crystal & symmetry & system & theory & remark & formation energy from the elements [eV/atom] & expt. \\
\hline
TaMoC$_2$ & P4/mmm & - & PET-MAD-S 1.6 (machine-learned potential) & - & -0.31 & - \\
WMoS$_2$Te$_2$ & P-6m2 & - & r²SCAN & doubtful: it includes the strain energy of another functional's geometry & -0.45 & - \\
SiC & P6$_3$/mmc & - & MACE-MPA-0 (machine-learned potential) & - & 0.62 & SiC (phase not stated): formation enthalpy = -65.3 kJ/mol (298 K) \\
Ge$_{11}$Sn$_3$ & Cm & - & LDA & doubtful: it includes the strain energy of another functional's geometry & 0.03 & - \\
Mn$_2$PtNi & Cmmm & - & PBEsol & - & -0.04 & - \\
TaSbO$_5$ & I4mm & - & SCAN & doubtful: it includes the strain energy of another functional's geometry & -2.06 & - \\
RhCu$_2$Al$_6$ & C2/m & - & PBE & - & -0.27 & - \\
Ga$_2$Al$_2$Sb$_3$As & R3m & - & PBE+D3 & doubtful: it includes the strain energy of another functional's geometry & -0.18 & - \\
WMo3N4 & P3m1 & P3m1 order with 12% unlike pairs & PET-OMat-S (machine-learned potential) & - & -0.44 & - \\
BaSrTi$_2$O$_6$ & Imm2 & - & PBEsol & - & -3.24 & - \\
K$_3$Ta$_2$NbSe$_9$ & P4/mmm & - & PBE & doubtful: it includes the strain energy of another functional's geometry & -0.75 & - \\
La$_2$MnAlO$_6$ & C2/m & - & LDA & doubtful: it includes the strain energy of another functional's geometry & -3.26 & - \\